Formula; Symmetry; Case; Theory; Remark; Result; experiment
Li3AcP2; P-3m1; -; HISS; -; calculated bandgap energy 1.5 eV; -
Ba2InPbP; P21/m; -; PBEsol; -; lowest ω_opt(Γ) (< 0 if imaginary) 26.90 cm-1; -
Cs2MgSnTe4; I-42m; -; N12-SX; -; calculated bandgap energy 2.0 eV; -
CaMgP2Se6; -; neutral Mg-on-Se antisite defect (MgSe) in a sheet, 30-atom cell, from the pure elements; AM05; doubtful: it includes the strain energy of another functional's geometry; E_f 1.9 eV; -
β-Cr2N; P-31m; -; optPBE-vdW; doubtful: it includes the strain energy of another functional's geometry; heat of formation -0.4 eV per atom; formation enthalpy -126 kJ/mol (298 K)
(100) Zr2RhAu6 surface; C2/m; 12.0 Å film; PBEsol; -; density of electronic states g(E) within roughly 0.2 eV on either side of the Fermi level 0.651 states/eV per atom; -
Pd8Si2S; P-1; neutral Pd-on-Si antisite defect (PdSi), 33-atom cell; BLYP; -; density of electronic states g(E) within roughly 0.4 eV on either side of the Fermi level 0.481 states/eV per atom; -
Mg2SiGeO6; C2/m; -; r2SCAN; -; V/N 9 Å3/atom; -